DFT results

compound & space group & system & functional & remark & result \\
\hline
α-quartz SiO2(0001) with 9.7 F per nm², after replacing 4.2 O per nm² by 2 F each & - & 1.44 nm² cell & r2SCAN+rVV10 & - & ⟨q_Bader⟩ before modification, surface Si sites taking up 1 added F 3.37 e; Q_Bader (mean, after modification) of surface Si bonded to 1 added F 3.39 e; average initial length of the Si–O back bonds left unbroken by the modification, for surface Si atoms that bond to 1 added F 1.610 Å; ⟨d(Si–O)⟩ of the intact back bonds after modification for surface Si bonded to 1 of the added F atoms 1.601 Å \\
Ge(001)-(2×1)-H surface & - & reaction H* + H* → H2(g) (recombinative desorption) at neighbouring atoms of two dimers in one row (Ge-H and Sn-H), 2.56 nm² surface cell & rev-vdW-DF2//r2SCAN+rVV10 & r2SCAN+rVV10 missed its lab check on barriers & ΔE‡ 1.08 eV; reverse activation energy from the adsorbed products 0.38 eV \\
diamond-cubic Ge & Fd-3m & B on Ge's site next to S on Ge's site, at the measured lattice, charge +1, C3v symmetry, local vibrational mode: the highest of 2, 2-fold degenerate & HSE06 hybrid DFT & - & harmonic vibrational frequency (64-site supercell, single k-point) 632 cm-1 \\
otherwise unpassivated In0.5Ga0.5As(110) surface & - & reaction H* + H* → H2(g) (recombinative desorption) at two bonded surface atoms (Ga-H and As-H), 1.46 nm² surface cell & r2SCAN+rVV10 & one random arrangement of the alloy & Bader atomic charge Q(As) of the reacting atom in the transition-state structure -0.57 e; Bader atomic charge Q(Ga) of the reacting atom in the transition-state structure 0.78 e \\